Simulation summary

HfO2 (Pca21), Ti on Hf's site next to Y on Hf's site, charge 0, spin 1/2, about C1 symmetry, nucleus: O with 2 Hf at 2.13 to 2.25 Å, 1 Ti at 2.15 Å and 1 O at 2.25 Å, with the most spin
functional: DFT-HSE06
remark: a lower, rearranged state exists; the electron may be partly the host's own
net p spin on the atom (in its PAW sphere): 0.507 electrons